Simulation summary

When TaTiW2 (Fm-3m) is calculated with vdW-DF2 (remark: without LO-TO splitting), the top zone-centre optical mode is 240 1/cm.
We ran SevenNet-l3i5 (machine-learned potential) on SrGa2As2 (R-3m) (remark: without LO-TO splitting) and found that its top zone-centre optical mode is 191 1/cm.
We ran PET-OMat-S (machine-learned potential) on Ta2Pd4Cu3 (C2/m) (remark: without LO-TO splitting) and found that its top zone-centre optical mode is 210 1/cm.
We ran rev-vdW-DF2 on AgAuS2 (C2/m) (remark: without LO-TO splitting) and found that its top zone-centre optical mode is 308 1/cm.
We ran PET-MAD-S 1.6 (machine-learned potential) on In7P2AsSb4 (R3m) (remark: without LO-TO splitting) and found that its top zone-centre optical mode is 315 1/cm.
We ran Stillinger-Weber (force field) on Zn3Cd5Se4Te4 (Cm) (remark: without LO-TO splitting) and found that its top zone-centre optical mode is 298 1/cm.
When Ti2Mn2Co2AlGe (P-4m2) is calculated with r²SCAN (remark: doubtful; without LO-TO splitting), the top zone-centre optical mode is 342 1/cm.
When NbMoIr2Co4 (Amm2) is calculated with PBEsol (remark: without LO-TO splitting), the top zone-centre optical mode is 282 1/cm.
When C6Cl8O4 (P-1) is calculated with rVV10 (remark: without LO-TO splitting), the top zone-centre optical mode is 1720 1/cm.
We ran EAM (force field) on CoPt3 (Pmmn) (remark: without LO-TO splitting) and found that its top zone-centre optical mode is 204 1/cm.
We ran PET-OMat-S (machine-learned potential) on MgAuSb (P63/mmc) (remark: without LO-TO splitting) and found that its top zone-centre optical mode is 166 1/cm.
When TiV3Sn2Ge2 (P3m1) is calculated with PET-OMat-S (machine-learned potential) (remark: without LO-TO splitting), the top zone-centre optical mode is 310 1/cm.
When C14H30Cl2N4O8 (P1) (at p = 1 GPa) is calculated with r2SCAN+D3(BJ) (remark: doubtful: the cell isn't fully relaxed; without LO-TO splitting), the top zone-centre optical mode is 3484 1/cm.
We ran SevenNet-l3i5 (machine-learned potential) on TaRhCu4 (F-43m) (remark: without LO-TO splitting) and found that its top zone-centre optical mode is 391 1/cm.
When BaLa2Ir (R-3m) is calculated with PBEsol (remark: without LO-TO splitting), the top zone-centre optical mode is 136 1/cm.
We ran PET-OMat-S (machine-learned potential) on TiRuNi2Si5 (P3m1) (remark: without LO-TO splitting) and found that its top zone-centre optical mode is 350 1/cm.
When Ti3MoCoAl5 (P4mm) is calculated with PET-OMat-S (machine-learned potential) (remark: without LO-TO splitting), the top zone-centre optical mode is 348 1/cm.
We ran PBEsol on Zn2SbFe3O8 (R-3m) (remark: without LO-TO splitting) and found that its top zone-centre optical mode is 624 1/cm.
When PdAuAgSn2 (P3m1) is calculated with PET-OMat-S (machine-learned potential) (remark: without LO-TO splitting), the top zone-centre optical mode is 161 1/cm.
We ran r²SCAN on BaAg2HfSe4 (I222) (remark: without LO-TO splitting) and found that its top zone-centre optical mode is 233 1/cm.
When TlNa2Bi (Pmmn) is calculated with PBEsol (remark: without LO-TO splitting), the top zone-centre optical mode is 173 1/cm.
When Mg2Pt3Si (R-3m) is calculated with PET-OMat-S (machine-learned potential) (remark: without LO-TO splitting), the top zone-centre optical mode is 364 1/cm.
When Ag2Au6BiSb (C2) is calculated with PET-OMAD-S (machine-learned potential) (remark: without LO-TO splitting), the top zone-centre optical mode is 140 1/cm.
When Sc2Rh4ZnAl (R-3m) is calculated with PBEsol (remark: without LO-TO splitting), the top zone-centre optical mode is 300 1/cm.